Simulation summary

r2SCAN meta-GGA predicts that Pd₂Rh₅Ru in #139 has a ρ × λ (worst axis) of 7.48 ×10⁻¹⁶ Ω m².
r2SCAN meta-GGA gives Sr2Au4Zn3Sn in P-4m2 a ρ × λ (worst axis) of 34.6 ×10⁻¹⁶ Ω m².